DFT results

compound  space group  case  functional  result
ZrTi2H4  Fd-3m  -  DFT (r2SCAN)  plasmonic figure of merit −ε′/ε″ at 633 nm 0.68; solar absorptance of an opaque sample 39 %; light transmittance τ_v of a 10 nm layer 31 %; average interband ε₂ between 800 and 2500 nm 43
FrNaHgTe2  Cmme  -  r2SCAN+rVV10  V_zz(Te) 52.8 ×10²¹ V/m²; Te quadrupolar asymmetry parameter η_Q 0.04
Ba4Pt3O9  P1  -  r2SCAN shifted to the HSE06 gap  direct-transition absorption onset at α = 1 × 10⁴ cm⁻¹ 3.58 eV; calculated absorption onset energy minus bandgap 0.25 eV; direct-transition absorption onset at α = 10 × 10⁴ cm⁻¹ 4.05 eV; linear absorption coefficient (direct transitions, 589 nm) 0.00 per μm; maximum theoretical PV efficiency for a 0.5-micrometer-thick absorber (direct absorption only) 1.0 %
ScZrFeRu  F-43m  99Ru Mössbauer spectrum  DFT (r2SCAN)  δ(Ru) relative to metallic Ru 0.06 mm/s; Mössbauer quadrupole coupling of ruthenium 0.00 mm/s